(110)-oriented Ti5S4 surface (I4/m, no. 87), 13.2 Å thick layer / PBEsol / density of states within about 0.2 eV of the Fermi level 0.643 states/eV per atom